Crystal	Space group	Case	Theory	Remark	Result
Rb3CuI2	Immm	-	HSE03	without LO-TO splitting	top zone-centre optical mode 74 cm-1
LiScPb2O6	R3	-0.8% uniaxial strain along [11-20]	r2SCAN	-	E(ε) − E(0) 0.372 meV per atom; uniaxial stress (tension positive) -1.173 GPa